DFT results

MoP in P-6m2, migration of the Ga interstitial / DFT-r2SCAN / Bader atomic charge of gallium in the transition-state configuration: 0.15 e / magnetic moment of Ga at the transition state: 0 μ_B / relaxation volume at the saddle point: 17.3 Å3 / nearest gallium-phosphorus distance at the transition state: 2.27 angstrom / nearest gallium-molybdenum distance at the transition state: 2.44 angstrom
adsorbate-free β-Ga<sub>2</sub>O<sub>3</sub>(010), surface Ga atom (bonded to 3 O, and to F of the adsorbate; 0.1 Å below the adsorbate-free surface's top heavy atom; one of 2 alike) beside reacted WF6 (split into F5W (on Ga and O) and F (on Ga)), at a coverage of 0.73/nm² / r2SCAN on r2SCAN+rVV10 geometries (remark: the surface is metastable, as it has a lower form; other products may be lower) / Bader charge on Ga in the ground state: 1.94 e / final-state Bader charge of Ga, including the core-hole charge: 2.35 e / initial-state ΔBE(Ga 2p3/2) range across like atoms (max − min): 0.62 eV
amorphous SiO<sub>2</sub> (densified) containing one interstitial Ga atom, charge state 0, ground-state site in each structural model, averaged over models / DFT-r2SCAN (remark: the glass is a bond-switching model) / Bader partial charge of gallium: 0.67 e / total magnetic moment: 1 μ_B
NbN in P-6m2, Ga-on-Nb substitution (GaNb) / DFT-r2SCAN / partial charge on gallium from Bader analysis: 1.00 e / Ga site moment, m(Ga): 0 μ_B / relaxation volume ΔV<sub>rel</sub>: -0.4 Å3 / nearest Ga–N separation: 2.30 angstrom / nearest Ga–Nb separation: 2.87 angstrom
Ta<sub>4</sub>N<sub>5</sub> in I4/m, Ga-on-N substitution (GaN), most stable of the symmetry-inequivalent sites / DFT-r2SCAN / partial charge on gallium from Bader analysis: 0.84 e / Ga site moment, m(Ga): 0 μ_B / relaxation volume ΔV<sub>rel</sub>: 3.7 Å3 / nearest Ga–N separation: 2.13 angstrom / nearest Ga–Ta separation: 2.67 angstrom
rutile TiO<sub>2</sub>, Al-Ga pair (AlTi–GaTi), charge -2, atom: Ga with 6 O at 1.96 to 1.99 Å, part of the defect / DFT-r2SCAN / ground-state Bader charge of Ga: 2.02 e
bare Ge(100) slab with p(2×2) dimer buckling, Ga atom (in C4H10Ga; bonded to 2 C, and to 2 Ge of the surface) of reacted GaEt3 (split into C4H10Ga (on Ge) and C2H5 (on Ge)), at a coverage of 0.78/nm² / r2SCAN on r2SCAN+rVV10 geometries (remark: other products may be lower) / Bader charge on Ga in the ground state: 0.97 e / final-state Bader charge of Ga, including the core-hole charge: 0.96 e / adsorbate Bader electron gain in the core-hole state (overstates charge transfer): 0.70
GaN, As-vacancy pair (AsN–VGa), charge -3, atom: Ga with 3 N at 1.97 to 1.98 Å and 1 As at 2.32 Å, 2.3 Å from the defect / DFT-r2SCAN / ground-state Bader charge of Ga: 1.26 e / Ga Bader charge variation ΔQ with respect to the perfect lattice: -0.35 e
zinc-blende GaSb in F-43m, Ga on Sb's site next to a vacancy of Sb, charge -1 / DFT-r2SCAN / q<sub>Bader</sub>(Ga) for one atom 3.8 Å from the defect center: 0.29 e / q<sub>Bader</sub>(Ga) for one atom 4.1 Å from the defect center: 0.21 e / q<sub>Bader</sub>(Ga) for one atom 4.4 Å from the defect center: 0.22 e / q<sub>Bader</sub>(Sb) for one atom 4.8 Å from the defect center: -0.32 e / q<sub>Bader</sub>(Sb) for one atom 5.5 Å from the defect center: -0.31 e / q<sub>Bader</sub>(Sb) for one atom 5.6 Å from the defect center: -0.32 e